r2SCAN + T-matrix and Boltzmann transport predicts that a substitutional K impurity at the Si site in 4H-SiC in P63mc (4H polytype, quasi-cubic Si site, q = +1, spin moment 2 μ_B, without phonon-carrier scattering, isotropic average) (remark: this method missed its lab check on dopants that give free carriers; the defect's scattering is probably a little low; leaves out scattering by the defect's spin or reorientation) has a threshold defect concentration (10% decrease in lattice thermal conductivity κ_lat, 300 K) of 1.7e+18 cm⁻³ and a threshold defect concentration (50% decrease in lattice thermal conductivity κ_lat, 300 K) of 4.6e+19 cm⁻³.